Computed values

Crystal & Symmetry & Case & Method & Workfunction [eV] \\
\hline
Ag2O4P(001) surface & Fddd & d_slab = 8.9 Å & HSE06 hybrid DFT & 7.41 \\
AlTaTi(10-10) surface & P6_3/mmc & d_slab = 11.8 Å & DFT-LDA & 3.72 \\